First-principles data

Q: What does r2SCAN on r2SCAN+rVV10 geometries give for an S atom (bonded to H and C, and to Al of the surface) of intact adsorbed EtSH on pristine surface of amorphous Al2O3 (coverage 0.90 × 10¹⁴ cm⁻²) (remark: one small patch, and a learned potential made the glass; at best metastable, as a reacted form is lower)?
A: The Bader charge on S in the ground state is -0.16 e, the Bader charge on core-ionised S, counting the hole's positive charge is -0.12 e and the adsorbate Bader electron gain in the core-hole state (overstates charge transfer) is 0.14.

Task: estimate the r2SCAN ΔSCF on r2SCAN+rVV10 geometries result for an O atom (bonded to Ru, and to Ta of the surface; one of 4 alike) of intact adsorbed RuO4 on bare cubic TaN(100), distorted (coverage 0.65 per nm²) (remark: not checked against measurements; the thin slab distorts; the surface is metastable, as it has a lower form; partly dissociated, with a bond stretched by over 18%; may be in another magnetic state; the slab is probably too thin, so it may be 0.4 eV off; a bond of the surface opens).
Answer: BE(O 1s) + Φ(adsorbate-free surface) − BE(O 1s, O bonded to Ru in RuO4 gas) -5.97 eV, O 1s BE shift, initial-state part (adsorbate-free surface WF added, reference: O bonded to Ru in gas-phase RuO4) -3.35 eV and O 1s BE shift due to final-state effects, referenced to O bound to Ru in RuO4 vapor (WF of the adsorbate-free surface added to the BE) -2.62 eV

Q: What does HSE06//r2SCAN+rVV10 give for initially clean Cu2O(111) with 7.3 adsorbed HCl molecules per nm² (1.24 nm² slab cell) (remark: a rebuilt layer, which a real surface needn't reach)?
A: The E_HOMO of the slab's top half (vs. vacuum level) is -6.19 eV and the LUMO level of the upper half of the slab relative to vacuum is -3.62 eV.

Task: estimate the rev-vdW-DF2//r2SCAN+rVV10 result for the reaction H(surface) + 1/2 Cl2(g) → Cl(surface) + 1/2 H2(g) on Ge(111):H (one H per top Ge atom) after 7.2 nm⁻² of the H is displaced by Cl (1.25 nm² slab cell) (remark: r2SCAN+rVV10 missed its lab check on metals).
Answer: mean energy change of the reaction on going from zero to this coverage -1.51 eV